C16H11N3 (P-1), at 3 GPa by r2SCAN+D3(BJ) -> calculated band gap 1.66 eV
Sn2NiCu3Ag2 (Pm, monoclinic) by DFT-PBEsol -> energy of formation 0.00 eV per atom
CoTiGe (P-62m, hexagonal) by DFT-PBEsol -> bulk modulus 189 GPa
Cu4Au3Si (P4/mmm, tetragonal) by DFT (r2SCAN) -> density of states within about 0.2 eV of the Fermi level 0.282 states/eV per atom
PtNiCo8Ir2 (C2, monoclinic) by MS-B86bl -> density of states within about 0.4 eV of the Fermi level 0.987 states/eV per atom, spin polarisation near the Fermi level -41.80 %, largest spin moment on one atom 1.906 μB
SrGeV2O8 (P-3, trigonal) by DFT-PBEsol (remark: doubtful) -> hole mass (harmonic mean over directions) 2.373 m_e
ordered SnTe0.25S1.75 (P3m1, trigonal), +3% biaxial strain in the (0001) plane, other dimensions held by evGW0@r2SCAN -> calculated band gap 1.81 eV
LaInAl2O6 (R32) by SCAN -> calculated band gap 2.44 eV
Fe7Pb (I4/mmm) by SCAN+rVV10 -> net moment 2.24 μB per atom
rutile WO2 (P42/mnm) by AM05 -> density of states within about 0.2 eV of the Fermi level 0.293 states/eV per atom
NbHf3CN2 (Imm2, orthorhombic), +1% uniaxial strain along [001] by DFT (r2SCAN) -> lattice constant a 4.428 Å, lattice constant b 4.540 Å, lattice constant c 9.195 Å, density 12.01 g/cm³, mean distance to the nearest neighbour 2.206 Å, shortest distance from C to its first shell of neighbours 2.220 Å
Au2Ag7 (I4/mmm, tetragonal) by DFT-PBEsol (remark: doubtful) -> density of states within about 0.2 eV of the Fermi level 0.233 states/eV per atom